Computed values

1. MgTiAg4 [Cmmm, #65]: r2SCAN meta-GGA density of states within about 0.4 eV of the Fermi level 0.452 states/eV per atom
2. HfMoCN [P-6, #174]: HSE06 hybrid DFT density of states within about 0.4 eV of the Fermi level 0.353 states/eV per atom
3. Pt4S2Se5Te [P3m1, #156], (0001) plane strained biaxially by +1.5%, remaining dimensions unchanged: TM density of states within about 0.4 eV of the Fermi level 0.272 states/eV per atom
4. Cu3Ag3O2 [P1, #1]: PBEsol+U density of states within about 0.4 eV of the Fermi level 0.252 states/eV per atom
5. Cr2InB2 [Cmmm, #65]: DFT-LDA density of states within about 0.4 eV of the Fermi level 0.715 states/eV per atom
6. In3Al2GaSb6 [C2/m, #12]: r2SCAN meta-GGA density of states within about 0.4 eV of the Fermi level 0.523 states/eV per atom, shear modulus (Hill average) 20.99 GPa, Young's modulus (Hill average) 56.30 GPa, Poisson's ratio (Hill average) 0.341, longitudinal speed of sound in a polycrystal 3.683 km/s, transverse speed of sound in a polycrystal 1.809 km/s
7. Ta6CN5 [P-6m2, #187]: SOGGA density of states within about 0.4 eV of the Fermi level 0.269 states/eV per atom
8. dicobalt silicide (Co2Si) [Fm-3m, #225]: WC density of states within about 0.4 eV of the Fermi level 1.432 states/eV per atom
9. Sr3Ag2Sn2P4 [P-3m1, #164]: DFT (PBEsol) density of states within about 0.4 eV of the Fermi level 0.305 states/eV per atom
10. Ta4Nb2Mo3W3 [I4/mmm, #139]: LDA (VWN) density of states within about 0.4 eV of the Fermi level 0.736 states/eV per atom
11. PtSSe [P3m1, #156], pressure: 4 GPa: r²SCAN+rVV10 density of states within about 0.4 eV of the Fermi level 0.218 states/eV per atom
12. Hf3Zr3Rh4Cu2 [I4/mmm, #139]: vdW-DF-cx density of states within about 0.4 eV of the Fermi level 0.822 states/eV per atom
13. BaPdGe3 [Fmm2, #42]: r2SCAN meta-GGA density of states within about 0.4 eV of the Fermi level 0.336 states/eV per atom
14. Mg2MnRuAl2 [Cmmm, #65]: DFT (PBEsol) density of states within about 0.4 eV of the Fermi level 0.599 states/eV per atom, spin polarisation near the Fermi level -35.83 %, highest zone-centre vibration of the computed cell 388.5 cm⁻¹, largest spin moment on one atom 2.727 μB, energy of mixing from MgRuAl and MgMnAl in the Pmmm structure -16.51 meV/atom
15. Ca4La4IrRu [I4/mmm]: AM05 density of states within about 0.4 eV of the Fermi level 0.965 states/eV per atom
16. TaTiW8 [P-1, #2]: r2SCAN meta-GGA density of states within about 0.4 eV of the Fermi level 0.484 states/eV per atom, highest zone-centre vibration of the computed cell 313.7 cm⁻¹, energy of mixing from TiW4 and TaW4 in the C2/m structure -1.363 meV/atom